DFT results

DD-RSH-CAM predicts that Zn4Be4S7Se [P3m1, #156] has a calculated Eg^dir of 4.769 eV.

WC predicts that ZnHg2SnS4 [I-42m, #121] (remark: doubtful: it includes the strain energy of another functional's geometry) has a formation energy of -0.32 eV per atom.